DFT results

Task: estimate the transition-state theory on ωB97M-V//r²SCAN+rVV10 result for (cyclopentadienyl)tris(dimethylamido)hafnium adsorbed on a full inhibitor layer of 2,2,6,6-tetramethyl-3,5-heptanedione (enol) (bound by Hthd + OH* → C11H19O2* + H2O; 1.7 per nm²) on amorphous HfO2 film surface with an areal OH density of 6.7/nm² (1.19 nm² cell) (remark: not checked against measurements; one patch of a glass that a learned potential made; with estimated vibrations).
Answer: activation energy of non-dissociative desorption at 250 °C (Arrhenius) 0.78 eV, common logarithm of k_des in s⁻¹ for the molecularly adsorbed species leaving intact at 150 °C 9.9, common logarithm of k_des in s⁻¹ for the molecularly adsorbed species leaving intact at 250 °C 11.6 and common logarithm of k_des in s⁻¹ for the molecularly adsorbed species leaving intact at 350 °C 12.8

Q: What does transition-state theory on optB88-vdW//r²SCAN+rVV10 give for AsH3 adsorbed on amorphous Al2O3 film surface with an areal OH density of 7.2/nm² (1.11 nm² cell) (remark: not checked against measurements; one patch of a glass that a learned potential made; the slab has a lower form)?
A: The activation energy of non-dissociative desorption at 250 °C (Arrhenius) is 0.30 eV, the common logarithm of k_des in s⁻¹ for the molecularly adsorbed species leaving intact at 150 °C is 11.3, the common logarithm of k_des in s⁻¹ for the molecularly adsorbed species leaving intact at 250 °C is 12.1, the common logarithm of k_des in s⁻¹ for the molecularly adsorbed species leaving intact at 350 °C is 12.5 and the common logarithm of k_des in s⁻¹ for the molecularly adsorbed species leaving intact at 450 °C is 12.8.

Task: estimate the transition-state theory on optB88-vdW//r²SCAN+rVV10 result for tetrakis(dimethylamido)hafnium adsorbed on a full inhibitor layer of methanesulfonic acid (bound by MeSO3H → CH3SO3* + ½ H2; 6.1 per nm²) on bare (110) face of tungsten (1.48 nm² cell) (remark: not checked against measurements; with estimated vibrations).
Answer: activation energy of non-dissociative desorption at 250 °C (Arrhenius) 0.85 eV, common logarithm of k_des in s⁻¹ for the molecularly adsorbed species leaving intact at 150 °C 9.0, common logarithm of k_des in s⁻¹ for the molecularly adsorbed species leaving intact at 250 °C 11.0 and common logarithm of k_des in s⁻¹ for the molecularly adsorbed species leaving intact at 350 °C 12.2

Task: estimate the transition-state theory on r²SCAN+rVV10 result for MoO2Cl2 adsorbed on a full inhibitor layer of butyltrihydroxysilane (bound by Si(nBu)(OH)3 + H* → SiC4H11O2* + H2O; 2.8 per nm²), less one molecule per cell, on amorphous SiO2 film surface with an areal OH density of 4.1/nm² (1.45 nm² cell) (remark: not checked against measurements; one patch of a glass that a learned potential made; the slab has a lower form; with estimated vibrations).
Answer: activation energy of non-dissociative desorption at 400 °C (Arrhenius) 1.07 eV, lg(A/s⁻¹) for desorption of the undissociated molecule, T = 400 °C 18.5, common logarithm of k_des in s⁻¹ for the molecularly adsorbed species leaving intact at 250 °C 8.2, common logarithm of k_des in s⁻¹ for the molecularly adsorbed species leaving intact at 400 °C 10.5 and common logarithm of k_des in s⁻¹ for the molecularly adsorbed species leaving intact at 550 °C 11.9